DFT results

Crystal & Space group & Method & Result \\
\hline
MnSrPF & P4/nmm, no. 129 & r²SCAN & average Bader volume of Sr 17.3 Å³; average Bader volume of Mn 13.0 Å³; average Bader volume of P 28.7 Å³; average Bader volume of F 14.1 Å³ \\
Li2Sn(OH)6 & P21/c & HSE06 & computed lowest direct bandgap 5.92 eV; computed band gap in the presence of spin-orbit coupling 5.92 eV; computed min. direct gap (incl. SOC) 5.92 eV \\
RuTi2Hf & Immm, no. 71 & r²SCAN & density of states at the Fermi level 1.00 per eV per atom \\
Y2Mg3Pt4 & P21/c & r²SCAN & average net Bader charge per Y atom 1.78 e; average net Bader charge per Mg atom 1.59 e; average net Bader charge per Pt atom -2.08 e \\